First-principles data

Formula, Case, Functional, Remark, Result
dissociation of SiHOC(CF3)(CHC(CF3)(O))* into hfac* and SiH* on the Ru(0001) surface, hfac: hexafluoroacetylacetonate, harmonic transition-state theory on rev-vdW-DF2, this method missed its lab check on barriers, "log10 k_fwd (s⁻¹) at 200 °C 9.4; log10 k_fwd (s⁻¹) at 300 °C 10.0; log10 k_fwd (s⁻¹) at 400 °C 10.4; lg(k_rev/s⁻¹) at 300 °C, site-normalised, unit coverages 8.7"
MoF6* → MoF5* + F* on Mo(110) precovered with 5.3 NH/nm², simulation cell of 1.12 nm² in the surface plane, harmonic transition-state theory on rev-vdW-DF2, "this method missed its lab check on clean surfaces' barriers; the layer rearranges into a higher form than its reference, and a lower one may exist; DFT didn't follow the whole path; the saddle is mainly another motion than the bond's breaking; may be too fast, as any rise to the separated fragments isn't counted", log10 k_fwd (s⁻¹) at 200 °C 11.8; log10 k_fwd (s⁻¹) at 300 °C 11.9; log10 k_fwd (s⁻¹) at 400 °C 11.9